Compound & Theory & Energy of formation [eV/atom] \\
\hline
double perovskite La$_{2}$NaO$_{6}$Ru & r²SCAN & -2.65 \\